Calculated properties

Q: What does PET-OMat-S (machine-learned potential) give for Zr5In (space group Cmmm, no. 65)?
A: The bulk elastic modulus is 85 GPa.

Q: What does PET-MAD-S 1.6 (machine-learned potential) give for Ca2Ag3 (space group P-3m1, no. 164)?
A: The bulk elastic modulus is 24 GPa.

Q: What does HSE give for WAl5 (space group R32, no. 155) (uniaxially strained by +3.6% along [1-100])?
A: The average volume per atom is 15.5 Å³/atom.

Q: What does HSE give for InGa5NP4As (space group R3)?
A: The average volume per atom is 19.8 Å³/atom.

Q: What does HSE give for BVO4 (space group I41/amd, no. 141) (same cell size and shape as BTaO4)?
A: The calculated E_g is 1.95 eV.

Q: What does MS0 give for HfTaSe4 (space group C2/m, no. 12)?
A: The electronic DOS in a window of about ±0.4 eV centered on the Fermi energy is 0.338 states/eV per atom.

Task: estimate the GGA-PBEsol result for Ba2PbSnSe3S (space group Pm) (on the lattice of Ba2CaSnSe3S).
Answer: mean nearest-neighbor separation 3.016 angstrom and avg. NN distance at the Pb site (6 neighbors) 3.050 angstrom

Task: estimate the r²SCAN result for Ga2SbS4 (space group I4/m, no. 87) (+2.4% biaxial strain in (001), no Poisson relaxation) (remark: without LO-TO splitting).
Answer: highest Γ-point phonon frequency 390 cm⁻¹

Task: estimate the GGA-PBEsol result for Mg2CdZnSe2S2 (space group C2).
Answer: electron effective mass m* 0.17 mₑ

Q: What does r²SCAN give for Sc2Zr2Cd (space group I4/mmm, no. 139)?
A: The out-of-plane (c-axis) ρλ product is 41.70 10⁻¹⁶ Ω m².

Q: What does HSE give for ordered Mg0.25Cd0.25Hg0.5S (space group Pm, no. 6)?
A: The directionally averaged hole effective mass (harmonic mean) is 0.429 mₑ and the alloy formation enthalpy from the Pmc21 parent compounds MgHgS2 and CdHgS2 is 2.551 meV/atom.

Task: estimate the HSE result for Ga2Si2O7 (space group C2/m, no. 12).
Answer: calculated density 4.463 g/cc, mean nearest-neighbor separation 1.673 angstrom, a-axis lattice constant 6.269 angstrom, b lattice parameter 8.092 angstrom, c 4.672 angstrom and lattice angle β of the conventional cell 105.0 degrees

Task: estimate the BEEF-vdW result for ScHf3O2S2 (space group P3m1, no. 156) (same cell size and shape as ScHf3C2S2).
Answer: calculated E_g 0.00 eV

Task: estimate the r²SCAN result for Pt2Cu (space group C2/c, no. 15).
Answer: average volume per atom 14.2 Å³/atom

Task: estimate the r²SCAN+D3(BJ) result for Li3TlI4 (space group Cmmm).
Answer: mean high-frequency relative permittivity 4.340 and polarization-averaged long-wavelength refractive index 2.083

Task: estimate the TM result for Sc2TiB6 (space group P6/mmm).
Answer: calculated E_g 0.00 eV

Q: What does r²SCAN+rVV10 give for K2NiF2Br2 (space group C2/m, no. 12)?
A: The E_f is -2.16 eV/atom.

Task: estimate the r²SCAN result for InAu2Sb (space group Pm, no. 6).
Answer: E_f -0.13 eV/atom

Task: estimate the GGA-PBEsol result for Pt2CuAg5 (space group I4/mmm).
Answer: isotropic aggregate V_P 4.053 km/s, transverse sound velocity v_t of the polycrystalline aggregate 1.820 km/s and Θ_D (elastic) 245.0 K

Q: What does HSE give for Cd3Hg3S4Se2 (space group P3m1, no. 156)?
A: The E_f is -0.53 eV/atom.

Task: estimate the mTASK result for YInSb2S8 (space group C2/m, no. 12).
Answer: directionally averaged hole effective mass (harmonic mean) 1.339 mₑ

Q: What does GGA-PBEsol give for BaSiP2O8 (space group C2/m, no. 12) (uniaxially strained by -3% along [010])?
A: The softest optical mode frequency at q = 0 (negative if unstable) is 52.43 cm⁻¹, the mean high-frequency relative permittivity is 2.892 and the polarization-averaged long-wavelength refractive index is 1.701.

Q: What does GGA-PBEsol give for Ga8As7N (space group P3m1)?
A: The average volume per atom is 20.9 Å³/atom.

Task: estimate the DFT-LDA result for Sn2Pb3SeTe4 (space group R3m, no. 160).
Answer: calculated smallest direct gap 0.435 eV

Task: estimate the PET-OMAD-S (machine-learned potential) result for Sc4As3N (space group Pm-3m, no. 221).
Answer: bulk elastic modulus 104 GPa

Task: estimate the r²SCAN+D3(BJ) result for TaWS2Se2 (space group P3m1, no. 156) (+3% (0001) biaxial strain).
Answer: a-axis lattice constant 3.408 angstrom, c 12.53 angstrom, calculated density 7.734 g/cc, mean nearest-neighbor separation 2.501 angstrom, smallest first-neighbour distance of selenium 2.562 angstrom and distance from selenium to the furthest atom in its first coordination sphere 2.599 angstrom

Task: estimate the PET-OMAD-S (machine-learned potential) result for MgBeZn2S4 (space group R3m, no. 160).
Answer: E_f -0.99 eV/atom

Task: estimate the GGA-PBEsol result for RbK4CuO2Te (space group P4/mmm, no. 123).
Answer: average volume per atom 28.9 Å³/atom

Task: estimate the SevenNet-l3i5 (machine-learned potential) result for Mg2Sc2Si2O (space group I4/mmm, no. 139).
Answer: VRH shear modulus G 36.79 GPa, Young's modulus (Voigt–Reuss–Hill average) 93.84 GPa, C11 148.8 GPa, C12 46.93 GPa, C13 33.30 GPa and C33 110.9 GPa

Q: What does r²SCAN give for YHfCu4 (space group P4/mmm, no. 123)?
A: The electronic DOS in a window of about ±0.2 eV centered on the Fermi energy is 0.388 states/eV per atom, the unscreened plasma energy averaged over polarisation directions is 3.703 eV, the ħω_p,ab is 4.266 eV, the intraband plasma energy for polarisation parallel to the c axis is 2.177 eV, the orientation-averaged ρλ product is 19.81 10⁻¹⁶ Ω m² and the bulk resistivity × MFP, basal plane is 14.76 10⁻¹⁶ Ω m².

Q: What does DSH give for MgS (space group P42/mnm) (-2% biaxial strain in the (110) plane)?
A: The calculated smallest direct gap is 5.584 eV.

Task: estimate the r²SCAN-L result for Sr2CaAl (space group P4mm, no. 99).
Answer: average volume per atom 39.0 Å³/atom